Simulation summary

additional Br atom in a-Ta₃₆Si₁₄N₅₀, in one cell, at the most stable site, with nearby atoms Ta 2.63, Si 2.69, N 2.70, N 2.72, N 2.80, N 2.81, Ta 2.84, Ta 2.87, N 2.88, N 2.93, Ta 3.09 Å away | r2SCAN (remark: a learned potential made the glass) | lowest of the three Br vibrational frequencies with host atoms fixed: 158 cm⁻¹ | Br vibrational frequency (host atoms fixed, middle of three modes): 194 cm⁻¹ | vibrational frequency ν_max of Br (highest of 3 modes, fixed host): 214 cm⁻¹